Calculated properties

crystal  symmetry  case  theory  result  measured
Co2Al5  C2/m  +2.4% biaxial strain in the (100) plane  LDA  length of lattice vector a 11.43 Å; length of lattice vector b 2.734 Å; cell length c 6.375 Å; calculated density 4.434 g/cm^3; avg. NN distance r_NN 2.473 Å; d_min(Co–first shell) 2.456 Å  unstrained Co2Al5 (P63/mmc): density = 4.329 g/cm³ (X-ray)
ScTaNb2Mn2  Imm2  at 15 GPa  PBEsol  length of lattice vector a 4.988 Å; length of lattice vector b 5.259 Å; cell length c 6.760 Å; calculated density 9.768 g/cm^3; avg. NN distance r_NN 2.569 Å; d_min(Ta–first shell) 2.741 Å  -